Crystal & Space group & System & Method & Remark & Result \\
\hline
(10-11)-oriented Co2Sb3 surface & R-3c & t_film = 7.9 Å & DFT-LDA & - & E_vac − E_F 4.8 eV \\
(10-10)-oriented AlAuCa surface & P-62m & t_film = 18.5 Å & PET-OMAD-S (machine-learned potential) & - & surface energy 0.9 J/m^2 \\
Al5PAs2Sb2 & R3m & neutral Sb-on-P antisite, 70-atom cell & r²SCAN0 & - & calculated largest eigenvalue gap in the neighborhood of the Fermi level 2.289 eV; calculated ε(lowest unoccupied) − ε(highest occupied) 2.289 eV \\
Pb3CdSn2S6 & P-1 & neutral Cd-on-Sn antisite, 36-atom cell, from the pure elements & r2SCAN meta-GGA & doubtful: it includes the strain energy of another functional's geometry & defect formation enthalpy ΔH_f -0.6 eV \\
Mo3WS2Te6 & Imm2 & neutral Te-on-Mo antisite (Te_{Mo}) (next to 6 Te), 24-atom supercell, referenced to the pure elements & rVV10 & - & defect formation enthalpy ΔH_f 2.8 eV \\
In2Pt & Fm-3m & - & TM & - & density of states N(E) averaged over approximately E_F ± 0.4 eV 0.417 states/eV per atom \\
Cd4BeSSe4 & R3m & - & r2SCAN meta-GGA & - & unit-cell parameter a 4.154 Å; unit-cell edge length c 51.74 Å \\
PdRh5Se8 & I-4m2 & neutral Se-on-Rh antisite (Se_{Rh}) (6-fold site), 28-atom supercell & r2SCAN meta-GGA & - & average outward breathing displacement of the defect's nearest neighbours 0.120 Å; greatest distance moved by any host atom 0.150 Å \\